DFT results

[GFN1-xTB (tight binding)] graphite (C) (P6₃/mmc), +1.2% shear strain between [11-20] and [0001]: computed band gap E_g = 0.00 eV; vs measured: unstrained C (graphite, P63/mmc): band gap = 0.0 eV (0 K)
[hybrid DFT (HSE06)] ScZrRuFe (F4̄3m), -2.25% biaxial strain in the (001) plane: computed band gap E_g = 0.00 eV
[DD-r2SCANH+SOC] RbLiZnS2 (C2/c): computed band gap E_g = 4.83 eV
[hybrid DFT (HSE06)] K₃Ta₂PO₉ (P3̄m1): computed band gap E_g = 3.86 eV
[hybrid DFT (HSE06)] In₂Al₃As₃Bi₂ (Imm2), on the lattice of In2Al3As3Sb2: computed band gap E_g = 0.43 eV
[HSE12] PdS2Cl6 (P-1), at 4 GPa: computed band gap E_g = 3.08 eV
[rev-vdW-DF2] Cd₂Sc₃InO₈ (R3̄m): computed band gap E_g = 2.46 eV
[HISS] Nb₂GaC MAX phase (P6₃/mmc), +1.5% biaxial strain in the (0001) plane: computed band gap E_g = 0.00 eV
[hybrid DFT (HSE06)] Sr₂SiF₈ (C2/m): computed band gap E_g = 8.93 eV
[revTPSS] SrVF₆ (R3̄m), +1% biaxial strain in the (11-20) plane: computed band gap E_g = 0.40 eV
[optB86b-vdW] ScSnSbTe₄ (R3m), -1% uniaxial strain along [0001]: computed band gap E_g = 0.43 eV
[vdW-DF-cx] PbGeSi (C2/m), on the lattice of SnGeSi: computed band gap E_g = 0.00 eV